DFT results

When L12 Ni3Si ((001) single crystal, in-plane transport perpendicular to [100], fully diffuse surface scattering (p = 0)) is calculated with r2SCAN + a Boltzmann size-effect model (remark: not checked against measurements; its bulk resistivity comes from a calculation that missed its lab check), the square-wire resistivity at 295 K and 5 nm linewidth is 72.0 μΩ·cm, the square-wire resistivity at 295 K and 10 nm linewidth is 54.3 μΩ·cm and the square-wire resistivity at 295 K and 20 nm linewidth is 44.9 μΩ·cm.